r2SCAN+rVV10 gives tetragonal Sn(101) on a cubic antiperovskite K3AuO(110) substrate (remark: this method failed a lab check: work of separation) a work of separation of 0.95 J/m².
r2SCAN+rVV10 predicts that Mg(0001) deposited on TaN-terminated Ta2N(10−11) has a work of separation of 1.94 J/m², a work of adhesion (at most twice the metal's surface energy) of 1.33 J/m², a contact angle of 0 degrees and a spacing of 1.71 Å.
r2SCAN+rVV10 predicts that tetragonal SnO(001) on a TiO2(112) [I41/amd] substrate has a work of separation of 0.48 J/m², a shortest distance across of 2.84 Å and an interface dipole of -1.12 eV.
r2SCAN+rVV10 gives Cu(111) deposited on brookite-type TiO2(110) a spacing of 1.93 Å.
r2SCAN predicts that the Au–Re bimetal interface has an interface energy of 1.239 J/m² and a work of separation of 2.387 J/m².
r2SCAN gives Sb in place of Ge at the interface of NiGe(212) on Ge(001) (1.55×10¹⁴ per cm²) (remark: the Fermi level reaches a band edge; an idealized interface; this method failed its lab check) a shift of the electron barrier (doped less clean) of -0.10 eV.
r2SCAN+rVV10 with HSE06 band edges gives a tetragonal CdSnAs2(100)/cubic GaSb(100) heterostructure, coincidence cell 2 (remark: not checked against measurements) a valence offset (film less substrate) of -0.42 eV and a conduction offset (film less substrate) of -0.84 eV.
r2SCAN+rVV10 with HSE06 band edges gives P4mm PbTiO3(100) on P-4m2 InGaSb2(001) [zincblende (100)] a valence offset (film less substrate) of -2.81 eV and a conduction offset (film less substrate) of -0.06 eV.
r2SCAN+rVV10 gives zircon-type HfSiO4(101) on a cubic LaAlO3(110) substrate a work of separation of 1.74 J/m², a shortest distance across of 2.02 Å and an interface dipole of -0.66 eV.
r2SCAN+rVV10 with HSE06 band edges predicts that Im-3m Nb(110) on I-42d ZnSiAs2(101) (remark: this method failed a lab check: a barrier's change between two metals on one substrate) has an electron barrier of 0.96 eV and a hole barrier of 0.74 eV.
r2SCAN+rVV10 predicts that Pt(001) deposited on corundum-type In2O3(0001) has a spacing of 1.20 Å.
r2SCAN+rVV10 predicts that cubic CdSe(110) on a cubic CsF(100) substrate has a work of separation of 0.29 J/m², a shortest distance across of 2.23 Å and an interface dipole of 2.29 eV.
r2SCAN+rVV10 with HSE06 band edges predicts that a cubic Cs2PbCl6(110)/zinc-blende ZnTe(110) heterostructure has a valence offset (film less substrate) of -2.33 eV and a conduction offset (film less substrate) of -1.94 eV.
r2SCAN+rVV10 gives hexagonal Pt2Si3(0001) on an orthorhombic YGe(111) substrate a work of separation of 2.37 J/m², a shortest distance across of 2.41 Å and a contact potential of 0.62 eV.
r2SCAN+rVV10 predicts that Pm-3m Sc3InN(100) on P63/mmc Re(10-10) has a work of separation of 3.60 J/m², a shortest distance across of 2.07 Å and a contact potential of -1.42 eV.
r2SCAN+rVV10 with HSE06 band edges gives a trigonal ZrS2(0001)/rhombohedral Ga3PO7(11-20) heterostructure a valence offset (film less substrate) of 2.36 eV and a conduction offset (film less substrate) of -1.44 eV.
r2SCAN with HSE06 band edges gives an YIr/ZnS(110) Schottky contact (remark: this method failed its lab check) an electron barrier of 0.86 eV and a hole barrier of 2.50 eV.
r2SCAN gives a ScSn2/ZnSe(001) Schottky contact an interface energy of -0.48 J/m².
r2SCAN with HSE06 band edges gives a PdIn/α-Ga2O3(0001) Schottky contact (remark: this method failed its lab check) an electron barrier of 1.33 eV and a hole barrier of 3.29 eV.
r2SCAN+rVV10 with HSE06 band edges gives a rhombohedral ScBO3(10-14)/SiO2(001) [P41212] heterostructure a valence offset (film less substrate) of 0.31 eV and a conduction offset (film less substrate) of -0.92 eV.
r2SCAN+rVV10 with HSE06 band edges gives Pm-3m LaZn(100) on P4/nmm NdSF(001) (remark: this method failed a lab check: a barrier's change between two metals on one substrate; 4f levels left out) an electron barrier of -0.39 eV and a hole barrier of 2.45 eV.
r2SCAN with hybrid band edges predicts that a-La0.6Zr0.4O1.7 deposited on GaN (remark: a learned potential made the glass) has a hole barrier of 0.683 eV.
r2SCAN+rVV10 with HSE06 band edges predicts that monolayer In2Se3-oct stacked on monolayer MoS2 (remark: this method failed a lab check: barrier for holes) has a hole barrier from the lower sheet into the upper of 0.567 eV.
r2SCAN+rVV10 gives hexagonal Ho(10-10) on a NaCl-type HoS(100) substrate a work of separation of 1.42 J/m², a shortest distance across of 2.67 Å and a contact potential of 1.10 eV.